compound, space group, system, functional, remark, P 2p core-level shift relative to the perfect crystal [eV], "P 2p BE shift due to initial-state effects, relative to the perfect lattice [eV]", ΔEB(P 2p) due to final-state effects (vs. the pristine host) [eV]
zinc blende indium phosphide, F-43m, "Bi atom occupying an In lattice site (Bi_In), charge 0, atom: P with 3 In at 2.54 to 2.55 Å and 1 Bi at 2.75 Å, 2.7 Å from the defect", r2SCAN ΔSCF, "such values missed their lab check, which had only other elements; one k-point can split like atoms by about 0.3 eV", -0.27, -0.09, -0.18
cubic gallium phosphide, -, "Zr atom occupying a Ga lattice site (Zr_Ga), charge +1, atom: P with 4 Ga at 2.36 to 2.37 Å, 4.5 Å from the defect", r2SCAN ΔSCF, "such values missed their lab check, which had only other elements; one k-point can split like atoms by about 0.3 eV", 0.28, 0.29, -0.01